Computed values

At the PBEsol level, a neutral Al-on-In antisite (site 2 of 4) in In2Al2N3As (space group Pm, monoclinic) (32-atom cell) shows a density of states within about 0.4 eV of the Fermi level of 0.153 states/eV per atom.